DFT results

| formula | symmetry | system | theory | remark | result | experimental value |
|---|---|---|---|---|---|---|
| Sn2GeMgO4 | - | sheet, -0.8% uniaxial strain along a shortest lattice vector | PBEsol | - | hole effective mass (harmonic mean over directions) 4.663 m0; energy difference ΔE with respect to the unstrained lattice 0.159 meV/atom; in-plane uniaxial stress (+ tensile, − compressive) -0.179 N/m | - |
| HfSiC2 | P63mc | +3% uniaxial strain along [11-20] | PBEsol | - | energy difference ΔE with respect to the unstrained lattice 7.359 meV/atom; σ (uniaxial, tension positive) 5.907 GPa | - |
| Mo2SSe3 | P3m1, trigonal | under biaxial strain of +3% in the (0001) plane, other dimensions fixed | rev-vdW-DF2 | - | mean nearest-neighbour distance 2.521 Å; smallest first-neighbour distance of molybdenum 2.451 Å; maximum distance from Mo to its first-shell neighbors 2.563 Å | - |
| Si3C2Ge | Imm2 | - | PBE | - | near-Fermi-level density of states (DOS, window half-width ≈ 0.2 eV) 0.132 states/eV per atom | - |
| Bi4Se3Te3 | Cm, monoclinic | - | PBE+D3(BJ) | - | mean atomic volume 30 Å³/atom | - |
| SiTi | Fm-3m, cubic | under biaxial strain of -1.5% in the (001) plane, other dimensions fixed | LDA | - | total DOS at the Fermi energy 0.274 states/eV per atom; Fermi-surface average of vF 3.486 10⁵ m/s; energy difference ΔE with respect to the unstrained lattice 7.827 meV/atom; avg. in-plane stress (+ = tension) -5.623 GPa | - |
| CuNi | P-6m2, hexagonal | - | PBE | - | Fermi-surface average of vF 3.301 10⁵ m/s; largest on-site spin moment 0.185 μB; E − E(P4/mmm) -21.94 meV/atom | - |
| InAlAsN | Pmm2 | -0.75% biaxial strain in the (001) plane | PBE | - | Fermi-surface average of vF 7.301 10⁵ m/s; energy difference ΔE with respect to the unstrained lattice 0.944 meV/atom; avg. in-plane stress (+ = tension) -0.969 GPa | - |
| BeZn3S4 | P3m1 | +2% biaxial strain in the (11-20) plane | GW (G₀W₀@PBEsol) | - | theoretical band gap 3.5 eV | - |
| SmLa2Ni2Sb7 | Cmmm | - | PBE | - | a 4.951 Å; unit-cell edge length b 27.30 Å; lattice constant c 4.538 Å | - |
| AuCoSi2As2 | R3m, rhombohedral | - | MACE-MPA-0 (machine-learned potential) | without LO-TO splitting | highest optical phonon frequency at Γ 287 cm-1 | - |
| SiO2 | P6222 | - | r2SCAN+rVV10 | - | enthalpy of formation -3.0 eV per atom | SiO2 (phase not stated): formation enthalpy = -910.9 kJ/mol, or -3.147 eV/atom (298.15 K, solid) |
| Al2LuScO6 | I-42m, tetragonal | - | PBE | - | theoretical band gap 3.2 eV | - |
| Cd4SSe2Te | P3m1 | - | r2SCAN | - | a 4.373 Å; lattice constant c 14.26 Å; volumetric mass density 5.395 g cm⁻³; mean nearest-neighbour distance 2.642 Å; smallest first-neighbour distance of tellurium 2.773 Å; maximum distance from Te to its first-shell neighbors 2.836 Å | - |
| WSSe | - | two-dimensional structure, biaxial in-plane strain ε = +1.6% | r2SCAN | doubtful | conduction band minimum below the vacuum level 4.5 eV | - |
| ZrHfO4 | Pc, monoclinic | - | WC | doubtful: it includes the strain energy of another functional's geometry | enthalpy of formation -3.5 eV per atom | - |
| Bi2O2Se | I4/mmm, tetragonal | biaxially strained by +1.6% in the (001) plane | HSE06@PBE | - | theoretical band gap 1.0 eV | - |
| GeSiO4 | Cmmm, orthorhombic | +2.4% axial strain in the [001] direction | MACE-MPA-0 (machine-learned potential) | without LO-TO splitting | highest optical phonon frequency at Γ 852 cm-1 | - |
| CdNiSi2O6 | C2/c | - | HSEsol | - | largest on-site spin moment 1.751 μB | - |
| AlF3 | Pm-3m, cubic | biaxially strained by +2% in the (001) plane | GW (G₀W₀@PBE) | - | theoretical band gap 12.1 eV | unstrained AlF3 (R-3c): band gap = 11.0 eV (approximate value) |
| CuCrO2 | C2/m | +1% biaxial strain in the (001) plane | PW91 | - | magnetic moment per atom 0.0 μB per atom | - |
| Lu2ScZn9 | P-3m1 | - | RPBE | - | lowest q = 0 optical phonon frequency ν_opt (minus sign if imaginary) 47.97 cm-1 | - |
| NaLiCl2 | P4/mmm | - | LDA | - | electron band mass 0.41 m0 | - |
| Pu2C3-type Y2C3 | - | biaxially strained by +2.25% in the (001) plane | SevenNet-0 (machine-learned potential) | - | mean atomic volume 15 Å³/atom | - |
| Pt2VSi3 | Pmc21, orthorhombic | - | MACE-MPA-0 (machine-learned potential) | - | incompressibility 173 GPa | - |
| Co2HfSi | P4/mmm, tetragonal | -1% axial strain in the [110] direction | rev-vdW-DF2 | - | near-Fermi-level density of states (DOS, window half-width ≈ 0.2 eV) 0.657 states/eV per atom | - |
| FePd2Co | P4/mmm, tetragonal | - | r2SCAN | - | total DOS at the Fermi energy 0.448 states/eV per atom; Fermi-surface average of vF 5.454 10⁵ m/s; electron spin polarization in an energy window around EF -44.16 %; largest on-site spin moment 3.376 μB | - |
| Co4GeSi3 | R3, rhombohedral | +1% axial strain in the [1-100] direction | PBE | - | theoretical band gap 0.0 eV | - |
| Nb2MoReS8 | Pmm2 | -1.6% uniaxial strain along [100] | TPSS | - | theoretical band gap 0.0 eV | - |
| Na6SiWO8 | P2, monoclinic | biaxially strained by +0.5% in the (100) plane | PBEsol | - | energy difference ΔE with respect to the unstrained lattice 0.242 meV/atom; avg. in-plane stress (+ = tension) 0.663 GPa | - |
| cuprite Cu2O | - | biaxially strained by +1.5% in the (001) plane | PBE | - | lowest q = 0 optical phonon frequency ν_opt (minus sign if imaginary) 64.19 cm-1 | - |
| InMnO3 | R3m, rhombohedral | - | PBE | not the ground state | mean atomic volume 12 Å³/atom | - |